First-principles data

HfCl4 adsorbed on a full inhibitor layer of phenylphosphonic acid (bound by PhPO3H2 → PC6H6O3* + ½ H2; 4.7 per nm²), less one molecule per cell, on clean (111) surface of copper (1.48 nm² supercell) was studied in transition-state theory on rev-vdW-DF2//r2SCAN+rVV10 (remark: not checked against measurements; it binds more strongly between the inhibitors; with estimated vibrations), where its Arrhenius parameter Ea of molecular desorption at 250 °C equals 0.37 eV, its lg(k_des/s⁻¹), molecular desorption, T = 150 °C equals 12.0 and its lg(k_des/s⁻¹), molecular desorption, T = 250 °C equals 12.9.

MoCl5 adsorbed on a full inhibitor layer of 1,3-diisopropylimidazol-2-ylidene (bound by IiPr → C9H15N2* + ½ H2; 1.7 per nm²) on bare TiN(100) surface (1.78 nm² supercell) was studied in transition-state theory on rev-vdW-DF2//r2SCAN+rVV10 (remark: not checked against measurements; its electronic state is in doubt; with estimated vibrations), where its Arrhenius parameter Ea of molecular desorption at 400 °C equals 3.17 eV, its lg(k_des/s⁻¹), molecular desorption, T = 250 °C equals -11.9, its lg(k_des/s⁻¹), molecular desorption, T = 400 °C equals -5.0 and its lg(k_des/s⁻¹), molecular desorption, T = 550 °C equals -0.7.

Tricarbonyl(trimethylenemethane)ruthenium adsorbed on a full inhibitor layer of (dimethylamino)trimethylsilane (bound by SiMe3(NMe2) → SiC5H14N* + H*; 2.7 per nm²), less one molecule per cell, on clean CoSi2(111) surface with Si-Co-Si trilayer termination (1.10 nm² supercell) was studied in transition-state theory on r2SCAN+rVV10 (remark: not checked against measurements; with estimated vibrations), where its Arrhenius parameter Ea of molecular desorption at 250 °C equals 0.59 eV, its log10 of the attempt frequency for molecular desorption in s⁻¹ at 250 °C equals 17.6, its lg(k_des/s⁻¹), molecular desorption, T = 150 °C equals 10.5, its lg(k_des/s⁻¹), molecular desorption, T = 250 °C equals 11.9 and its lg(k_des/s⁻¹), molecular desorption, T = 350 °C equals 12.8.

Within transition-state theory on rev-vdW-DF2//r2SCAN+rVV10, tris(methylcyclopentadienyl)yttrium adsorbed on a full inhibitor layer of (dimethylamino)trimethylsilane (bound by SiMe3(NMe2) + H* → SiC3H9* + C2H7N; 2.5 per nm²) on non-crystalline HfO2 with 6.7 surface OH groups per square nanometer (1.19 nm² supercell) (remark: not checked against measurements; one patch of a glass that a learned potential made; with estimated vibrations) is found to have an Arrhenius parameter Ea of molecular desorption at 250 °C of 0.64 eV, a lg(k_des/s⁻¹), molecular desorption, T = 150 °C of 10.6, a lg(k_des/s⁻¹), molecular desorption, T = 250 °C of 12.0 and a lg(k_des/s⁻¹), molecular desorption, T = 350 °C of 13.0.

Within transition-state theory on HSE06-D3(BJ)//r2SCAN+rVV10, tetrakis(ethylmethylamido)hafnium adsorbed on 4H-SiC(0001) with 1 ML of OH (one atop each surface Si) (1.80 nm² supercell) (remark: not checked against measurements; on the hexagonally stacked one of this polytype's two terraces) is found to have an Arrhenius parameter Ea of molecular desorption at 250 °C of 0.73 eV, a lg(k_des/s⁻¹), molecular desorption, T = 150 °C of 10.9 and a lg(k_des/s⁻¹), molecular desorption, T = 250 °C of 12.6.

Tricarbonyl(2,3-dimethylbutadiene)ruthenium adsorbed on hydroxylated hexagonal La2O3(0001), with 10.0 OH per nm² (1.20 nm² cell) was studied in transition-state theory on HSE06-D3(BJ)//r2SCAN+rVV10 (remark: not checked against measurements; the slab has a lower form; the surface has many forms, and lower ones may exist), where its Arrhenius parameter Ea of molecular desorption at 250 °C equals 0.92 eV, its lg(k_des/s⁻¹), molecular desorption, T = 150 °C equals 7.0, its lg(k_des/s⁻¹), molecular desorption, T = 250 °C equals 9.1, its lg(k_des/s⁻¹), molecular desorption, T = 350 °C equals 10.5 and its lg(k_des/s⁻¹), molecular desorption, T = 450 °C equals 11.5.

Mo(CO)6 adsorbed on a full inhibitor layer of aniline (bound by aniline → C6H6N* + ½ H2; 2.7 per nm²) on clean (110) surface of tungsten (1.48 nm² supercell) was studied in transition-state theory on optB88-vdW//r2SCAN+rVV10 (remark: not checked against measurements; with estimated vibrations), where its Arrhenius parameter Ea of molecular desorption at 250 °C equals 0.60 eV, its lg(k_des/s⁻¹), molecular desorption, T = 150 °C equals 9.3, its lg(k_des/s⁻¹), molecular desorption, T = 250 °C equals 10.7 and its lg(k_des/s⁻¹), molecular desorption, T = 350 °C equals 11.6.

Within transition-state theory on rev-vdW-DF2//r2SCAN+rVV10, (2,4-dimethylpentadienyl)(ethylcyclopentadienyl)ruthenium adsorbed on W native oxide, modeled as a-WO3 with 4.1 OH/nm² (1.46 nm² supercell) (remark: not checked against measurements; one patch of a glass that a learned potential made) is found to have an Arrhenius parameter Ea of molecular desorption at 250 °C of 0.78 eV, a lg(k_des/s⁻¹), molecular desorption, T = 150 °C of 9.0, a lg(k_des/s⁻¹), molecular desorption, T = 250 °C of 10.8, a lg(k_des/s⁻¹), molecular desorption, T = 350 °C of 12.0 and a lg(k_des/s⁻¹), molecular desorption, T = 450 °C of 12.9.